ZnBeS2 (No. 26) / DFT (r2SCAN) / VB1–VB2 splitting: 0.12 eV
Li2CrV(PO4)2(OH)2 (No. 2) / r2SCAN+U / magnetic moment: 0.3 μ_B/atom
AgTaTe4 (No. 2) / r2SCAN+rVV10 / plasma frequency ω_p: 1.30 eV / RMS Fermi velocity: 3.07 ×10⁵ m/s / figure of merit ρ_0λ: 95.9 ×10⁻¹⁶ Ω m² / ħω_p,min: 1.03 eV / largest principal plasma frequency: 1.55 eV / figure of merit ρλ along the optimal transport axis: 72.2 ×10⁻¹⁶ Ω m²
ErPt4In (No. 216) / DFT (r2SCAN) / L*: 81 / colour parameter a*: -8 / CIELAB b*: 5 / CIELAB chroma C*: 9